Simulation summary

C₁₂H₁₂AgNO₃S (No. 4); r2SCAN+rVV10; n(N 2p) per atom summed over filled states 3.6; nitrogen 2p band centre (filled states only, valence band top at zero) -5.07 eV; n(H 1s) per atom summed over filled states 0.7; hydrogen 1s band centre (filled states only, valence band top at zero) -6.05 eV; n(S 3p) per atom summed over filled states 1.4; sulfur 3p band centre (filled states only, valence band top at zero) -7.06 eV
Ba₂Ca₂Bi₂S (No. 139); r2SCAN+rVV10; rigidity modulus 24.7 GPa; elastic modulus 60.5 GPa; ν 0.22; ρ 5.31 g/cm3; bulk modulus (K) 36.5 GPa; AU 0.70
Ca2MnTa2O8 (C2/c); r2SCAN+U; formation energy per atom -3.12 eV per atom
Ni4AgIn (F-43m); r²SCAN; bare conduction-electron plasma energy Ep 5.37 eV; energy of the lowest plasmon mode 10.92 eV; −ε1/ε2 at 633 nm 0.63; solar absorptance αs (opaque) 32 %; daylight transmittance of a 10 nm film 29 %; mean imaginary part of the interband dielectric function from 800 to 2500 nm 36
Sr₂Ag₃GaSn₄ (No. 115); r²SCAN; position of the reflectivity dip 450 nm; R at the reflectance dip 51 %
Sr₂TiS₈O₂₈ (No. 14); HSE; calculated band gap 3.53 eV
C₅H₃Br₂N (No. 62); r2SCAN+rVV10; n(Br 4p) per atom summed over filled states 5.0; bromine 4p band centre (filled states only, valence band top at zero) -2.19 eV
CaLa₂IrO₆ (No. 14); r²SCAN; effective mass of conduction electrons along a direction inclined 22° to the reciprocal lattice vector a* 4.8 m_0; conduction-band effective mass along b 6.6 m_0; electron effective mass at 3° from [101̄] 20 m_0